DFT results

Crystal; Space group; System; Theory; Electron effective mass [m_e]
HAlO2; Pmn21; +1.5% biaxial strain in the (001) plane; PBE+D3(BJ); 0.38
Ba3PbSe4; Pm-3m; -; GGA-PBE; 0.20